C2H4 adsorbed on the fluorinated α-Al2O3(0001) surface with a bridging F density of 15.3 nm⁻², molecular adsorption, coverage 0.73 nm⁻²
functional: r²SCAN+rVV10
shortest nonbonded distance from adsorbate C to surface Al: 3.78 Å
largest change in C-H bond length on adsorption: 0.001 Å
largest change in C-C bond length on adsorption: 0.000 Å